Simulation summary

- BaTe (barium telluride) [P6$_3$/mmc, no. 194]: evGW0@PBEsol calculated smallest direct gap 2.700 eV
- Rb$_2$SeCl$_4$Br$_2$ [I4/mmm, no. 139]: r2SCAN mean electron mass 0.51 m_e
- NbV$_3$Au$_4$Al$_4$ [C2/m, no. 12]: PBEsol (remark: not the ground state) calculated band gap 0.0 eV
- RbLiGeF$_6$ [P312, no. 149]: PET-MAD-S 1.6 (machine-learned potential) elastic constant C44 15.92 GPa, Poisson's ratio (Hill average) 0.292, longitudinal speed of sound in a polycrystal 3.916 km/s, transverse speed of sound in a polycrystal 2.122 km/s, elastic Debye temperature 283.5 K
- ordered In$_{0.5}$Ga$_{0.5}$P$_{0.25}$Sb$_{0.75}$ [P3m1, no. 156]: HSE06 energy of formation -0.2 eV/atom
- Rb2AuAgSe2 [C2/m]: PBEsol (remark: without LO-TO splitting) top optical phonon 263 cm-1
- NaGaAsH [P3m1, no. 156]: PBEsol volume 18 Å³/atom
- Rb2TeCl2Br4 [I4/m]: PBEsol calculated smallest direct gap 2.298 eV
- Hf3Se2 [I4/mmm], on the lattice of Hf3Te2: r2SCAN+D3(BJ) lowest optical phonon at the zone centre (negative if imaginary) 60.83 cm⁻¹
- MnCu$_4$In [F-43m, no. 216], +2% [110] uniaxial strain: PET-OMat-S (machine-learned potential) lowest optical phonon at the zone centre (negative if imaginary) 60.96 cm⁻¹
- Y$_3$Ru$_2$Pt [P4/mmm, no. 123]: PBEsol energy of formation -0.6 eV/atom
- ordered Hf$_{1.25}$Zr$_{0.75}$O [Cm, no. 8]: HSE06 density of states within about 0.4 eV of the Fermi level 0.262 states/eV per atom, energy of mixing from Zr2O and Hf2O in the Pnnm structure -0.051 meV/atom
- Sb$_2$GaP$_3$ [R3, no. 146]: PBEsol density of states within about 0.4 eV of the Fermi level 0.365 states/eV per atom
- K$_2$TiTaO$_6$ [Fm-3m, no. 225]: HSE06 lowest optical phonon at the zone centre (negative if imaginary) -46.96 cm⁻¹
- KCaBr$_3$ (potassium calcium bromide) [Cmcm, no. 63], (001) in-plane biaxial strain of -2.25%, no out-of-plane cell relaxation: HSE06 lowest optical phonon at the zone centre (negative if imaginary) 40.37 cm⁻¹
- Hf2Mn3Ga [R-3m]: mBEEF energy of formation -0.1 eV/atom
- In$_2$B$_3$P$_5$ [Imm2, no. 44], keeping the Ga$_2$B$_3$P$_5$ lattice: LDA calculated band gap 0.0 eV
- Cu$_7$Ge [Fm-3m, no. 225], applied [110]–[001] shear of +1.5%: PBEsol phonon-limited resistivity at 300 K 6 μΩ cm
- K4Se3S [P3m1]: LDA calculated band gap 0.9 eV
- In$_2$CO [R-3m, no. 166]: HSE06 lowest optical phonon at the zone centre (negative if imaginary) 51.83 cm⁻¹
- LiAg$_2$La$_3$O$_6$ [C2/m, no. 12]: r2SCAN energy of formation -2.5 eV/atom
- ordered Sc$_{0.75}$Ga$_{0.25}$N [C2/m, no. 12], keeping the Sc$_3$InN$_4$ lattice: HSE06 calculated band gap 1.7 eV
- Ag$_2$TlGaO$_4$ [P-3m1, no. 164]: MS-B86bl calculated band gap 0.0 eV
- BaCdSn [P6$_3$/mmc, no. 194]: HSE06 density of states within about 0.2 eV of the Fermi level 0.105 states/eV per atom, shear modulus (Hill average) 25.83 GPa, Young's modulus (Hill average) 61.76 GPa, elastic constant C11 88.65 GPa, elastic constant C12 21.96 GPa, elastic constant C13 17.56 GPa